Computed values

Crystal & Space group & Case & Method & Result \\
\hline
HfTa2Mn3 & I4/mmm & I4/mmm order with 67% unlike pairs & GGA-PBEsol & average DOS within approximately ±0.4 eV of the Fermi level 0.682 states/eV per atom; spin polarization around the Fermi energy -10.26 %; maximum local spin moment 0.176 μB; energy difference ΔE with respect to the P4/mmm ordered configuration 5.133 meV per atom \\
Ru$_{3}$TiBa$_{4}$O$_{12}$ & R$\bar{3}$m, #166 & at 7.5 GPa & r²SCAN & maximum local spin moment 1.105 μB \\